Computed values

formula & space group & case & functional & remark & result \\
\hline
monoclinic hafnium oxide & - & Nb–N complex (Nb_Hf–N_i), charge +1, spin 1/2, about C1 symmetry, nucleus: O with 3 Hf at 2.05 to 2.08 Å and 1 O at 2.36 Å, 3.17 Å from the atom with the most spin & r2SCAN on HSE06 geometries & this charge is never the stable one & ¹⁷O quadrupole coupling constant -1.08 MHz; ∫(ρ↑ − ρ↓) dV over the atom's Voronoi cell 0.039 electrons \\
c-boron nitride & - & Al at the B position (AlB), neutral & PBEsol (partly with r2SCAN force constants) + T-matrix & not checked against measurements & minimum resonant phonon-scattering frequency, sharp or broad, from the phase shifts δ(ω) 11 THz \\
tin interstitial in amorphous HfO2 & - & charge +2, mean over cells & r2SCAN+rVV10 on r2SCAN geometries & not checked against measurements; a learned potential made the glass; a lower path may be missing; the glass settles at the lowest site, which raises the barrier & barrier to diffuse 10 Å from its lowest-energy site 4.14 eV \\
Si0.5Ge0.5(100), with OH on each dimer's Si and H on its Ge, on alternate sides of the row & - & C atom (in C2H4; bonded to 2 H and C, and to Ge of the surface) of reacted C2H4 (inserted into a surface Ge-Si bond), coverage 0.82 per nm² & r2SCAN+rVV10 & one random arrangement of the alloy; other products may be lower & bonded C–H distance 1.09 angstrom; interatomic distance between bonded C atoms 1.52 angstrom; bond length between adsorbate C and surface Ge 1.98 angstrom; height above the topmost non-hydrogen atom of the adsorbate-free surface 0.1 angstrom \\
HCOOH(ads) → CHOH(ads) + O(ads) on acetylacetonate-covered Ir(111) (3.1 ligands/nm²) & - & 1.61 nm² cell, acac: acetylacetonate & harmonic transition-state theory on rev-vdW-DF2 & this method missed its lab check on clean surfaces' barriers; the layer has a lower arrangement that the search missed; counts from the reactant's rearranged layer; the top may be too high, as its layer is in a higher form than the reactant's; the search may have missed a lower arrangement of the layer & log10(sr) at 300 °C, with sr the reactive sticking coefficient without blocking by the layer -15.0 \\
Ni3Al (trinickel aluminide) & #221 & L12 structure, in tension along [111], other stresses relaxed & GGA-PBEsol & - & μ_tot (per 4-atom cell, 0% tensile strain) 0.72 μB; μ_tot (per 4-atom cell, 1% tensile strain) 0.73 μB; μ_tot (per 4-atom cell, 2.5% tensile strain) 0.72 μB; μ_tot (per 4-atom cell, 5% tensile strain) 0.71 μB; μ_tot (per 4-atom cell, 7.5% tensile strain) 0.68 μB; μ_tot (per 4-atom cell, 10% tensile strain) 0.64 μB \\
thermal Cu ALD on a Cu(111) surface with [Cu(Me-amd)]2 as precursor and H2 as co-reactant & - & doses: 10 Pa for 2 s then 100 Pa for 10 s, with 5 s purges, Me-amd: N,N'-dimethylacetamidinate & a mean-field microkinetic model on r2SCAN+rVV10//rev-vdW-DF2 (worse than guessing on published processes) & this model missed its lab check; the precursor already loosens a ligand as it lands; the model has no sink for the precursor's carbon, so any that stays limits growth; unlimited, CVD-like growth from an endless supply of gas & net areal density of Cu atoms added per cycle at 100 °C 2.6 atoms/nm²; net areal density of Cu atoms added per cycle at 200 °C 450 atoms/nm²; net areal density of Cu atoms added per cycle at 300 °C 40000 atoms/nm² \\
reaction SiHCl3* → SiHCl2* + Cl* on Si-terminated PtSi(011) (axes b < a < c) precovered with 6.3 Cl per nm² & - & 1.58 nm² cell & harmonic transition-state theory on RPBE//rev-vdW-DF2 & the barrier may be too high, as the path starts above the reactants' lowest state; the surface itself rearranges & log10(sr) at 300 °C, with sr the reactive sticking coefficient without blocking by the layer -36.2 \\
a free-standing (100) film of 8 cation layers cut from anatase (I41/amd) TiO2 & - & 2×1 cell, with 4 NH3 taken up on each face per 72 Å² cell & one-shot HSE06 on r2SCAN+rVV10 orbitals and geometries & not checked against measurements; sensitive to the arrangement of H; the k-mesh can miss a band edge & E_vac − E_VBM averaged over both surfaces 5.57 eV \\
sphalerite zinc selenide & - & Si at the Zn position (SiZn), charge +2, no free-carrier scattering, 1e20 defects/cm³ & HSE06 (partly with r2SCAN force constants) + T-matrix and Boltzmann transport & the same calculation in r2SCAN missed its lab check on dopants that give free carriers; the defect's scattering is probably a little low & thermal conductivity (lattice part, 200 K) 18.4 W/mK; thermal conductivity (lattice part, 400 K) 9.72 W/mK; thermal conductivity (lattice part, 600 K) 6.42 W/mK \\
Si on Ga's site with added H near the interface of amorphous Al2O3 on β-Ga2O3(-201) & - & 2.3 Å into the β-Ga2O3 from interface 1 & r²SCAN & one site in one model; its depth differs with its charge; this method missed its lab check & O-H bond length, charge state +2 1.005 angstrom; harmonic ν(O-H) at charge state +2 2915 1/cm; anharmonic ν̃(O–H) stretch, charge state +2 2485 1/cm; harmonic ω(O-D) at charge state +2 2122 1/cm; anharmonic O-D stretching frequency, charge state +2 1900 1/cm \\
gaseous B(OEt) & - & name: ethoxoboron & G0W0@ωB97X-D3(BJ)//ωB97X-D3(BJ) & not checked against measurements & binding energy of occupied level 9 counted down from the HOMO, degenerate levels counted once 22.4 eV; binding energy of occupied level 10 counted down from the HOMO, degenerate levels counted once 25.6 eV; binding energy of occupied level 11 counted down from the HOMO, degenerate levels counted once 33.1 eV \\
Ir65Ti35 (amorphous) & - & melt-quenched & GGA-PBEsol & a learned potential made the glass & characteristic distance from Ti to its nearest Ti neighbour 2.95 angstrom; typical interatomic distance from titanium to the closest iridium 2.51 angstrom; characteristic distance from Ir to its nearest Ir neighbour 2.60 angstrom \\
Q³ α-cristobalite SiO2(101) surface (4.9 SiOH nm⁻²) & - & band of the rock of CH2 bonded to two C (mixed with the skeletal bend at Ir bonded to four C and two O; Ir-C stretch of CH bonded to two C and Ir; the 5th highest in wavenumber of 5 such; one mode per cell) at the reacting site after the step O-H* + Ir(EtCp)(cod) → O-Ir(cod)* + EtCpH (cod = 1,5-cyclooctadiene), 1.6 nm² cell & GGA-PBEsol & not checked against measurements; another conformer than in r2SCAN+rVV10; the product may have lower forms; less sure, as it couples to atoms that were held; rough, from few k-points & absolute IR intensity A per cell (E ∥ surface, both directions summed) 1.2 km/mol \\
otherwise H-covered Si(001)-2×1 & - & band of the Si-Cl stretch of Cl bonded to Si (one mode per cell) at the reacting site before the step Cl* + H* → HCl(g) (with one atom from each of two neighbouring top atoms that aren't dimerised (SiH-Cl and SiH-H); each site atom also has an outer H), 2.4 nm² cell & r2SCAN+rVV10 & - & average length of the stretching bonds 2.072 angstrom; longitudinal interatomic force constant (Cartesian IFC) of the bond 13.7 eV/Å² \\
perovskite BaTiO3:Ca,Hf (1 Ca_Ba + 1 Hf_Ti per 8 f.u.) & - & one quasi-random cell, stress-free, space group R3m, pseudocubic axes a ≤ b ≤ c & GGA-PBEsol & not checked against measurements; the cell is polar, so this may be a frozen ferroelectric's response; includes local shifts around the defects & ionic polarization calculated from formal charges 23.7 μC cm⁻² \\
amorphous InGaZnO4 slab bearing 6.9 OH per square nanometer of surface & - & band of the torsion of OH bonded to Ga (one mode per cell) at the reacting site before the step O-H* + TiCl4 → O-TiCl3* + HCl, 1.2 nm² cell & r2SCAN+rVV10 & such values missed their lab check in r2SCAN+rVV10; one small patch, and a learned potential made the glass & harmonic frequency 522 1/cm; ω_harm (D in place of H) 381 1/cm \\
near-interface H_i at the GaN(0001)/pseudomorphic Al0.5Ga0.5N interface & - & 0.1 Å into the Al0.5Ga0.5N from interface 2, the N face, (000-1), of GaN against Al0.5Ga0.5N, bonded to 1 Ga + 1 N at charge +1, bonded to 2 Al + 1 Ga at charge -1 & HISS & one site in one model; shallow levels aren't counted & thermodynamically stable charge state for EF at the GaN valence band maximum 1 e; stable charge q at the GaN conduction-band edge Fermi level position -1 e \\
AlH(CH3)Cl* → AlH(CH3)* + Cl* on the Al-terminated NiAl(100) surface & - & - & rev-vdW-DF2 & this method missed its lab check & Ea from the adsorbed reactant 0.18 eV; energy of the activated complex relative to the reactant in the gas phase -2.35 eV \\
W (tungsten) & #229 & ordered alloy formed by replacing 1 out of every 16 W atoms with Be, neutral W15Be cell of symmetry Pm-3m, in tension along [100], other stresses relaxed & r²SCAN & - & energy relative to the unstrained structure at 15% tensile strain 261.7 meV/atom; energy relative to the unstrained structure at 17.5% tensile strain 317.7 meV/atom \\
amorphous In-Ga oxide (In:Ga = 1:5) & - & O atom (bonded to 1 In and 2 Ga; 3.59 Å from the defect) at interstitial H (charge -1; as a hydroxyl; nearest metals Ga at 2.2 Å, Ga at 2.3 Å, In at 2.7 Å, Ga at 3.3 Å and Ga at 3.6 Å) & HSE06 on r2SCAN geometries & such values missed their lab check; a learned potential made the glass; the structure isn't a minimum in HSE06; it may ionize in a larger cell; metals trap two of the electrons, and in HSE06 such forms are almost never as stable as charge +1 & ¹⁷O quadrupole coupling C_Q (eQV_zz/h) 5.53 MHz \\
gaseous NbF5(py) & - & name: pentafluoro(pyridine)niobium & ωB97X-D3(BJ) & - & ∠(F–Nb–N)_max 180 degrees \\
HfZrO4 (HZO) & #7 & Co at the Hf position (CoHf), polar orthorhombic phase, Hf and Zr in alternate (001) planes, charge 0, spin 5/2, about C1 symmetry, nucleus: O with 1 Co at 2.00 Å, 1 Hf at 2.35 Å and 1 Zr at 2.37 Å, 2.0 Å from the atom with the most spin & HSE & a lower, rearranged state exists & smallest-magnitude principal value of the ¹⁷O hyperfine tensor 0.06 MHz; oxygen-17 hyperfine interaction tensor eigenvalue with the middle absolute value 6.82 MHz; ¹⁷O HFC principal value Aii (greatest in magnitude) -66.7 MHz; core contribution to the ¹⁷O Fermi contact term 24.2 MHz \\
homogeneous gas-phase protolytic reaction between SiHCl2I and HI producing SiCl2I2 and H2 & - & - & ωB97X-D3(BJ) & - & molar reaction entropy ΔrS at T = 298 K and p = 1 bar -35.3 J/(mol K); ZPE contribution to the enthalpy of reaction -7.9 kJ/mol \\
hydroxylated (0001) surface of α-Al2O3 with a bridging OH density of 15.3 nm⁻² & - & etch step *Al + *OH + HF(g) + HF(g) → *Al-F + HF(g) + H2O(g) (HF turning OH into H2O, with a second HF as the proton's relay), 1.37 nm² cell & HSE06-D3(BJ)//r2SCAN+rVV10 & not checked against measurements; a better way to the gas may need less; a surface atom is also pulled from its site & E_des of both gaseous products 2.08 eV \\
reaction MoH2Cp2* → MoHCp2* + H* on Si-terminated tetragonal MoSi2(112) precovered with 6.1 Cl per nm² & - & 1.65 nm² cell & harmonic transition-state theory on rev-vdW-DF2 & this method missed its lab check on clean surfaces' barriers; the surface itself rearranges; includes a transfer of charge that depends on the cell, and is probably overstated; the layer rearranges into a higher form than its reference, and a lower one may exist; the search may have missed a lower arrangement of the layer; may include a further rebuilding of the surface; getting through the layer probably has a higher barrier; may be too fast, as any rise to the separated fragments isn't counted & log10 k_fwd (s⁻¹) at 200 °C 7.8; log10 k_fwd (s⁻¹) at 300 °C 8.5; log10 k_fwd (s⁻¹) at 400 °C 9.0 \\
amorphous In-Ga-Zn-O (In:Ga:Zn = 3:2:1) & - & O atom (bonded to 3 In; 3.47 Å from the defect) at interstitial H (charge -1; as a hydroxyl; nearest metals Ga at 2.3 Å, Ga at 2.5 Å, In at 2.6 Å, In at 3.1 Å and In at 3.2 Å) & HSE06 on r2SCAN geometries & such values missed their lab check; a learned potential made the glass; metals trap two of the electrons, and in HSE06 such forms are almost never as stable as charge +1; includes a lasting rearrangement of the glass & ¹⁷O quadrupole coupling C_Q (eQV_zz/h) 5.66 MHz \\
Ru(tmm)(CO)3 adsorbed on Ru(10-15) precovered with 8.9 NH per nm² & - & 1.69 nm² cell, tmm: trimethylenemethane & r2SCAN+rVV10//rev-vdW-DF2 & the same calculation in rev-vdW-DF2 missed its lab check on clean surfaces; it may split as it lands & adsorption energy penalty vs. the clean surface (positive = weaker binding) 3.11 eV \\
amorphous In2O3 (a-In2O3) & - & nearest metal to an H on metal at an O vacancy holding one H (charge +1) & HSE06 on r2SCAN geometries & such values missed their lab check, which had only other elements; a learned potential made the glass; some sites include a lasting rearrangement of the glass & absolute value of C_Q(¹¹⁵In), averaged over 21 In-occupied sites 205 MHz; ¹¹⁵In quadrupole coupling e²qQ/h (C_Q), smallest magnitude among 21 sites occupied by In 68 MHz; upper end of the range of ¹¹⁵In C_Q magnitudes at 21 indium sites 344 MHz; 1σ variation over 21 In sites in the unsigned ¹¹⁵In NMR quadrupolar coupling C_Q 81 MHz; mean magnitude of the nuclear quadrupole coupling constant C_Q of ¹¹⁵In over the 8 sites bonded to 4 O and 1 H 215 MHz; mean magnitude of the nuclear quadrupole coupling constant C_Q of ¹¹⁵In over the 13 sites bonded to 5 O and 1 H 198 MHz \\
hydrolysis of the Si–O bond in SiF3-OZr(OH)3 (zirconium silicate cluster model) by water in aqueous solution & - & 3 further explicit waters, in pure water, associative path & LC-ωPBE-D3(BJ)/SMD//B3LYP-D4 & this method missed its lab check; in ωB97M-V/SMD it lies below a neighboring minimum, so is no barrier from that side; includes the metal's uptake of water; the metal may hold too few waters; forms with a further bridge, which can be much lower, were left out & ΔG_TS4 relative to the sum of the isolated reactants (H transfer, T = 25 °C) -29.5 kJ/mol \\
OsAl & #221 & vacancy-assisted Pt migration, on Os's site, paired with a vacancy of Os, rich limits set by the pure elements or spontaneous vacancies, ignoring other compounds & r²SCAN & this method missed its lab check; an upper bound; diffusion in real samples may be far faster & activation energy for diffusion including vacancy formation in the osmium-rich limit 4.36 eV; activation energy for diffusion including vacancy formation in the aluminum-rich limit 3.48 eV \\
initially bare Al(100), then modified (added F: 3.1 per nm²) & - & recoil ejection of AlF from the surface, kick along the outward normal to the group AlF as a whole with ligands that it shared with its neighbours, which has 7 Al-Al and 1 F-Al bonds to the surface and whose Al lies 3.82 Å below the highest atom, 1.27 nm² cell at 0 K & r2SCAN molecular dynamics & this method missed its lab check on differences between elements' cohesive energies; a weaker kick already tears the group apart; it passes close to another atom; the threshold for a recoil of one of its atoms alone could be quite different & threshold energy for recoil ejection of Al in the form of Al2F4 5.81 eV \\